compound & space group & case & method & remark & electron affinity [eV] \\
\hline
As$_3$B$_5$PSb & R3m & (11$\bar{2}$0) slab, 6.8 Å thick & MS-PBEl & - & 4.58 \\
ordered In$_{0.8}$Ga$_{0.2}$As$_{0.4}$Sb$_{0.6}$ & Imm2 & (100) slab, 8.9 Å thick & SCAN+rVV10 & - & 4.02 \\
GaAl2PSb2 & Imm2 & (100) surface, 10.5 Å film & N12-SX & - & 3.99 \\
AsAuKRb & Ama2 & (110) slab, 12.1 Å thick & r2SCAN & - & 2.29 \\
Ca2PbBr6 & - & neutral Ca vacancy in a sheet, 27-atom cell & PBEsol & - & 6.54 \\
Cd2OSe & Pnma & (100) surface, 6.0 Å film & HSE03 & - & 4.19 \\
NdAsO4 & I41/a & (001) surface, 5.7 Å film & HSE06 & - & 3.00 \\
Cu$_2$O$_5$Sr$_3$ & Immm & (010) slab, 7.8 Å thick & PBEsol & - & 3.68 \\
elemental phosphorus (P) & P$\bar{3}$m1 & 2D form, N = 3 layers & LDA & - & 5.11 \\
ordered Rb$_{0.2}$K$_{0.8}$F & C2/m & (010) slab, 7.6 Å thick & LDA & - & 1.17 \\
CrF$_4$Na$_2$ & P2$_1$/c & (010) slab, 18.7 Å thick & vdW-DF-C09 & - & 1.47 \\
ClKORb$_2$ & Cmcm & (100) slab, 4.1 Å thick & r2SCAN & - & 0.67 \\
ordered K$_{0.5}$Na$_{0.5}$GeAs & - & (11$\bar{2}$0) slab, approx. thickness 8 Å, Ag instead of the outermost Na & PBEsol & doubtful: the cells may differ in a second way, such as a distortion that only some of them made, so their differences needn't come from the stated change & 2.89 \\
Ca2SF2 & - & (11-20) film, about 10 Å thick (on the ordered crystal's own axes), with Pb for the outermost Ca & HSEsol & - & 2.46 \\
GeLa$_2$S$_5$ & Pbam & (100) slab, 7.7 Å thick & HSE12 & - & 5.21 \\
KCuS & Pnma & (001) surface, 6.2 Å film & PBEsol & - & 1.41 \\